Simulation summary

* SnIn$_4$Se$_2$S$_6$ (Pmma): r2SCAN+rVV10 density 4.87 g/cm³, energy above the lowest-energy combination of other phases 6 meV/atom, E$_{coh}$ per atom 3.61 eV/atom
* Ti$_4$KN$_5$ (R$\bar{3}$m): DFT-r2SCAN E$_f$ -1.62 eV/atom
* Sc$_4$Ba$_3$O$_9$ (R$\bar{3}$): r2SCAN+rVV10 calculated band gap 4.07 eV
* In$_2$Ag$_2$Te$_3$S (C2), (110) face: r2SCAN+rVV10 surface energy per unit area 0.40 J/m²
* TcCd$_7$Ag$_{16}$Si$_8$Te$_8$Se$_{24}$ (Cm): DFT-r2SCAN maximum on-site magnetic moment 3.38 μB, saturation magnetization 0.00 T, energetic preference for ferromagnetism over the lowest-lying alternative ordering -2 meV per magnetic atom
* Bi$_2$K$_4$S (C2/m), (20$\bar{1}$) face: DFT-r2SCAN non-dissociative CO$_2$ adsorption energy with the r2SCAN functional -1.36 eV
* Ti$_{29}$N$_{31}$ (P$\bar{1}$): DFT-r2SCAN density 5.21 g/cm³, energy above the lowest-energy combination of other phases 5 meV/atom, E$_{coh}$ per atom 6.64 eV/atom, density of states at the Fermi energy 0.36 per eV per atom
* AlNiTa (F$\bar{4}$3m): DFT-r2SCAN modulus of rigidity (G) 101 GPa, E-modulus 253 GPa